DFT results

r2SCAN predicts that VCo₃Pd₂ (P-62m) has a D_calc of 9.55 g/cc, a decomposition energy (negative if stable) of 153 meV atom⁻¹, a cohesive energy of the solid of 4.51 eV per atom and a density of states at the Fermi level of 0.44 per eV per atom.

r2SCAN gives CoGeS₃ (C222₁) a D_calc of 3.59 g/cc, a decomposition energy (negative if stable) of 23 meV atom⁻¹ and a cohesive energy of the solid of 3.93 eV per atom.

r2SCAN predicts that TiW2Ni (Pmmm) has a D_calc of 13.42 g/cc, a decomposition energy (negative if stable) of 222 meV atom⁻¹, a cohesive energy of the solid of 6.32 eV per atom and a density of states at the Fermi level of 0.64 per eV per atom.

r2SCAN gives TlRuO4 (P21/c) a D_calc of 8.33 g/cc, a decomposition energy (negative if stable) of 48 meV atom⁻¹ and a cohesive energy of the solid of 4.20 eV per atom.

r2SCAN+rVV10 gives Mg₂CoSe₃ (Cm) a D_calc of 4.65 g/cc, a decomposition energy (negative if stable) of 34 meV atom⁻¹ and a density of states at the Fermi level of 0.06 per eV per atom.

r2SCAN gives Al₂HfN₃ (P4₂/mmc) a D_calc of 6.36 g/cc, a decomposition energy (negative if stable) of 276 meV atom⁻¹, a cohesive energy of the solid of 6.10 eV per atom and a density of states at the Fermi level of 0.06 per eV per atom.

r2SCAN gives ZnTa2N4 (I-42d) a D_calc of 9.61 g/cc, a decomposition energy (negative if stable) of 26 meV atom⁻¹ and a cohesive energy of the solid of 6.22 eV per atom.

r2SCAN+rVV10 gives In₂SbTe₅ (C2/m) a D_calc of 6.42 g/cc, a decomposition energy (negative if stable) of 29 meV atom⁻¹, a cohesive energy of the solid of 2.85 eV per atom and a density of states at the Fermi level of 0.07 per eV per atom.